Calculated properties

r²SCAN+rVV10 run on clean Si(100)-p(2×2) with buckled dimers, band of the antisymmetric C-H stretch of CH3 bonded to N (mixed with the antisymmetric C-H stretch of CH3 bonded to C; the higher in wavenumber of 2 such; 6 modes per cell) at the reacting site after the step Hf(NEtMe)4 → Hf(NEtMe)3* + NEtMe*, 1.2 nm² supercell (remark: not checked against measurements; this method's intensities are noisy on Si and Ge, and weak ones by twofold or more; the product may have lower forms) finished: infrared intensity (per cell, field normal to the surface) = 15 km/mol
DFT-PBEsol run on amorphous SiO₂ surface model (OH coverage = 4.1 nm⁻²), band of the O-H stretch of hydrogen-bonded OH bonded to Si (the 3rd highest in wavenumber of 3 such; one mode per cell) at the reacting site after the step O-H* + SiMe3(NMe2) → O-SiMe2(NMe2)* + CH4, 1.5 nm² supercell (remark: not checked against measurements; one small patch, and a learned potential made the glass; the product may have lower forms) finished: infrared intensity (per cell, field normal to the surface) = 330 km/mol